GePtYb (001) (space group #62), d_slab = 3.7 Å by HSE06 → work function 2.92 eV
Cl₁₂Sc₇ (space group #148), In_Sc center (6-fold site), 1/14 substitution by BLYP → density of states within about 0.4 eV of the Fermi level 0.718 states/eV per atom
SrRhIrGe2 (space group I-4m2), neutral Rh vacancy, 25-atom cell by mBEEF → density of states within about 0.4 eV of the Fermi level 0.320 states/eV per atom
AgBr₂I (100) (space group #12), d_slab = 3.7 Å by sX-LDA → calculated smallest direct gap 1.715 eV